Computed values

formula & case & theory & shortest Ti–C distance [Å] \\
\hline
gaseous TiH(iPr)3⁺ & doublet, rearranged, cation of: hydridotriisopropyltitanium & ωB97X-D3(BJ) & 2.019 \\